Simulation summary

Task: estimate the r2SCAN+U fit to orders result for Ca2FeAlO5 [No. 46] (transition: Néel).
Answer: mean-field Néel temperature T_N from energy mapping 805 K, Curie-Weiss temperature from energy mapping -932 K, width of the magnon spectrum from mapping the energies of magnetic orders onto a spin model 83 meV and spin-wave velocity vsw from exchange constants fitted to different magnetic orders 33.8 km/s

Task: estimate the r2SCAN+U fit to orders result for Mo2O3 [R-3c] (transition: Néel).
Answer: mean-field Néel temperature T_N from energy mapping 1214 K, Curie-Weiss temperature from energy mapping -1283 K, width of the magnon spectrum from mapping the energies of magnetic orders onto a spin model 206 meV and spin-wave velocity vsw from exchange constants fitted to different magnetic orders 56.2 km/s

Task: estimate the r2SCAN+U fit to orders result for MnAl2O4 spinel (transition: Néel).
Answer: mean-field Néel temperature T_N from energy mapping 99 K, Curie-Weiss temperature from energy mapping -120 K, width of the magnon spectrum from mapping the energies of magnetic orders onto a spin model 10 meV and spin-wave velocity vsw from exchange constants fitted to different magnetic orders 3.1 km/s
Measurements on it find a Curie-Weiss temperature of -158 K (spinel).